DFT results

AgIn5Se8 (space group P-42m) | PBE | ρ_calc: 5.18 g/cc | decomposition energy (negative if stable): -1 meV atom⁻¹ | cohesive energy Ec: 3.01 eV/atom